First-principles data

Ir(111), with a quarter layer of O in fcc hollows (2×2), surface Ir atom (bonded to 9 Ir, and to Cl of the adsorbate; 1.2 Å below the adsorbate-free surface's top heavy atom; one of 3 alike) beside reacted SiCl4 (split into Cl3Si (on Ir and O) and Cl (on Ir)), coverage 0.98 per nm² by r2SCAN on r2SCAN+rVV10 geometries (remark: other products may be lower) => ground-state Bader charge of Ir 0.08 e, final-state partial charge on Ir from Bader analysis, including the charge of the core hole -0.08 e, peak-to-peak variation of the initial-state iridium 4f7/2 shift among like atoms 0.18 eV